Within BEEF-vdW, the tetragonal F4 K1 Mo1 Na1 O2(100) surface (P4/nmm) (6.0 Å film) is found to have an electron affinity of 5.02 eV.
The (010) surface of Pb2CdSeTe2 (Imm2) (6.2 Å film) was studied in MS-PBEl, where its electron affinity equals 3.71 eV.
the monoclinic Ag1 Au1 K2 S2(100) surface (C2/m) (12.1 Å film) was studied in TASK, where its electron affinity equals 0.35 eV.
The (100) surface of Ca2B2SiO7 (P-421m) (7.1 Å film) was studied in HSEsol, where its electron affinity equals 0.96 eV.
the tetragonal Ga3 N1 P2(100) surface (I-4m2) (5.5 Å film) was studied in PBEsol+D3(BJ), where its electron affinity equals 4.80 eV.
The (110) surface of YbCeSe3 (Cmcm) (7.6 Å film) was studied in PBEsol, where its electron affinity equals 4.59 eV.
The (010) surface of InGaS2Se (Cm) (7.6 Å film) was studied in LDA, where its electron affinity equals 4.41 eV.
Within PBEsol, the monoclinic lutetium niobate(001) surface (C2/m) (6.7 Å film) is found to have an electron affinity of 3.53 eV.
Within r²SCAN+rVV10, the orthorhombic Mg2 O3 Zn1(010) surface (Cmmm) (6.4 Å film) is found to have an electron affinity of 2.58 eV.
The (11-20) surface of SrAg2SeTe (P3m1) (6.8 Å film) was studied in PBEsol, where its electron affinity equals 3.21 eV.
the tetragonal strontium lanthanum gallate(100) surface (I4mm) (9.6 Å film) was studied in HSE06, where its electron affinity equals 1.37 eV.
Within r²SCAN, the (100) surface of Mg2CuInS4 (I-42m) (8.4 Å film) is found to have an electron affinity of 3.77 eV.